First-principles data

Task: estimate the HSE06 result for ordered Ba0.5Sr0.5Si2 (F-43m, cubic).
Answer: bulk modulus B 31 GPa

Q: What does MS1 give for HfNb2N (P4/nmm, tetragonal)?
A: The ΔH_f is -0.82 eV atom⁻¹.

Task: estimate the HSE06 result for Ta4ZnGeC2 (P-6m2, hexagonal) (in the V4ZnGeC2 lattice).
Answer: density of electronic states g(E) within roughly 0.2 eV on either side of the Fermi level 0.362 states/eV per atom

Task: estimate the WC result for TiAg5 (P-62m) (on the lattice of ScAg5).
Answer: density of electronic states g(E) within roughly 0.2 eV on either side of the Fermi level 0.847 states/eV per atom

Task: estimate the PET-OMat-S (machine-learned potential) result for Zr4AlSn (I422).
Answer: arithmetic mean of the Voigt and Reuss shear moduli 59.84 GPa, Hill-averaged Young's modulus 150.1 GPa, elastic stiffness c11 161.5 GPa, elastic stiffness c12 66.33 GPa, elastic stiffness c13 70.09 GPa and elastic stiffness c33 179.7 GPa

Task: estimate the r2SCAN result for Co3PtGeSi3 (R3, rhombohedral) (in the Co3NiGeSi3 lattice).
Answer: wavenumber of the lowest-lying optical phonon at the Brillouin zone centre (negative if imaginary) 146.1 1/cm

Task: estimate the GAM result for ordered BeS0.5Te0.5 (I-42d, tetragonal) (+2.4% equibiaxial strain in (001)) (remark: without LO-TO splitting).
Answer: highest phonon wavenumber at q = 0 (without LO–TO splitting) 546 1/cm

Task: estimate the AK13 result for K2RbSc3Se6 (Cm, monoclinic).
Answer: calculated energy gap 2.29 eV

Q: What does MACE-MPA-0 (machine-learned potential) give for TaMo2W3 (P4/mmm, tetragonal)?
A: The wavenumber of the lowest-lying optical phonon at the Brillouin zone centre (negative if imaginary) is 87.08 1/cm.

Task: estimate the PBEsol result for MgPb3Sn2S6 (P3m1, trigonal) (in the MgPb3Sn2Se6 lattice) (remark: without LO-TO splitting).
Answer: highest phonon wavenumber at q = 0 (without LO–TO splitting) 249 1/cm

Q: What does PET-MAD-S 1.6 (machine-learned potential) give for CuTlTe2 (I-42d) (-1.5% biaxial strain in the (001) plane) (remark: without LO-TO splitting)?
A: The highest phonon wavenumber at q = 0 (without LO–TO splitting) is 183 1/cm.

Q: What does PBEsol give for Cu2ZnZrSe4 (I-42m) (+3% shear strain between [001] and [100])?
A: The calculated energy gap is 0.79 eV.

Task: estimate the PET-MAD-S 1.6 (machine-learned potential) result for Ca4GeS5 (I4).
Answer: wavenumber of the lowest-lying optical phonon at the Brillouin zone centre (negative if imaginary) 63.50 1/cm

Q: What does PBEsol give for In3GaAlP5 (Cm) (at 6 GPa)?
A: The wavenumber of the lowest-lying optical phonon at the Brillouin zone centre (negative if imaginary) is 53.69 1/cm, the ⟨ε_∞⟩ is 9.982 and the orientationally averaged refractive index in the long-wavelength limit is 3.159.

Task: estimate the PET-OMat-S (machine-learned potential) result for L12 NbRu3 (-2.4% equibiaxial strain in (111)).
Answer: energy relative to the unstrained structure 30.13 meV per atom and average in-plane normal stress (+ tensile, − compressive) -14.47 GPa

Q: What does SevenNet-0 (machine-learned potential) give for Sc2RuIr (P4/mmm)?
A: The wavenumber of the lowest-lying optical phonon at the Brillouin zone centre (negative if imaginary) is 64.44 1/cm.